DFT results

| Compound | Symmetry | System | Method | Remark | Result |
|---|---|---|---|---|---|
| NaLaHf2O6 | I-42m, no. 121 | - | mBJ | - | directionally averaged hole effective mass (harmonic mean) 1.566 mₑ |
| Sn4Se5S3 | Cm, no. 8 | - | DFT (r2SCAN) | doubtful | directionally averaged hole effective mass (harmonic mean) 0.652 mₑ |
| SnSi5C6 | C2, no. 5 | pressure: 5 GPa | GLLB-SC | - | directionally averaged hole effective mass (harmonic mean) 0.658 mₑ |
| Li2Sc2SiGe3O12 | P1, no. 1 | - | RPBE | doubtful | directionally averaged hole effective mass (harmonic mean) 2.757 mₑ |
| Pb2ZrTiO6 | Pmm2 | - | rSCAN | doubtful | directionally averaged hole effective mass (harmonic mean) 0.543 mₑ |
| InGa5P6 | Cm, no. 8 | - | DFT (PBEsol) | - | directionally averaged hole effective mass (harmonic mean) 0.197 mₑ |
| ZrSn3C4 | P-43m | +1.5% uniaxial strain along [001] | DFT (PBEsol) | doubtful | directionally averaged hole effective mass (harmonic mean) 0.713 mₑ |
| germanous oxide | Cmc21, no. 36 | pressure: 1 GPa | rev-vdW-DF2 | - | directionally averaged hole effective mass (harmonic mean) 1.180 mₑ |
| SnGeSi2O8 | Cmm2 | -1.6% biaxial strain in the (100) plane | DFT (PBEsol) | - | directionally averaged hole effective mass (harmonic mean) 1.338 mₑ; strain energy per atom 10.37 meV per atom; average in-plane stress (σ_xx + σ_yy)/2 (tensile > 0) -11.07 GPa |
| As2Te2S | R3m | - | PBE+D3(BJ) | doubtful | directionally averaged hole effective mass (harmonic mean) 0.051 mₑ |
| Zn2HgS2Se | Cm, no. 8 | - | PBEsol+D3(BJ) | - | directionally averaged hole effective mass (harmonic mean) 0.234 mₑ |
| scheelite strontium tungsten oxide | I41/a, no. 88 | - | rev-vdW-DF2 | - | directionally averaged hole effective mass (harmonic mean) 2.468 mₑ |
| Hf2SnGeO8 | P2 | - | revTPSS | doubtful | directionally averaged hole effective mass (harmonic mean) 3.345 mₑ |
| CdHgZr2S6 | R32, no. 155 | +1.6% biaxial strain parallel to (0001) | DFT (LDA) | doubtful | directionally averaged hole effective mass (harmonic mean) 0.372 mₑ |
| In7GaTe4Se4 | Pm, no. 6 | - | r²SCAN+D3(BJ) | - | directionally averaged hole effective mass (harmonic mean) 0.182 mₑ |
| disodium carbonate | C2/m, no. 12 | +1% biaxial strain parallel to (010) | DFT (PBEsol) | doubtful | directionally averaged hole effective mass (harmonic mean) 2.931 mₑ |
| Ti2ZrS6 | P-3m1 | - | r²SCAN+D3(BJ) | - | directionally averaged hole effective mass (harmonic mean) 0.608 mₑ |
| Ba2ZrTiO6 | P4/mmm, no. 123 | uniaxial strain ∥ [001]: +1.5% | DFT (LDA) | doubtful | directionally averaged hole effective mass (harmonic mean) 1.246 mₑ; uniaxial stress (tension positive) 3.760 GPa |
| LaMnPO | P4/nmm, no. 129 | pressure: 4 GPa | DFT (r2SCAN) | doubtful | directionally averaged hole effective mass (harmonic mean) 0.678 mₑ |
| Ga7AlP8 | P-4m2, no. 115 | +2.4% biaxial strain parallel to (001) | r²SCAN+D3(BJ) | - | directionally averaged hole effective mass (harmonic mean) 0.240 mₑ; strain energy per atom 10.38 meV per atom; average in-plane stress (σ_xx + σ_yy)/2 (tensile > 0) 3.364 GPa |
| BiSeCl | Pnma | +3.38% shear strain between [010] and [001] | PBE+D3(BJ) | - | directionally averaged hole effective mass (harmonic mean) 1.067 mₑ; strain energy per atom 2.007 meV per atom; shear stress σ_s 0.683 GPa |
| Sc3GaO6 | R3, no. 146 | uniaxial strain ∥ [1-100]: +1.2% | DFT (LDA) | doubtful | directionally averaged hole effective mass (harmonic mean) 1.317 mₑ |
| Pb2HfSnO6 | I4mm, no. 107 | keeping the Pb2HfTiO6 lattice | PBEsol+U | - | directionally averaged hole effective mass (harmonic mean) 0.554 mₑ |
| MgGeO2 | P4mm, no. 99 | - | DFT (LDA) | - | directionally averaged hole effective mass (harmonic mean) 1.136 mₑ |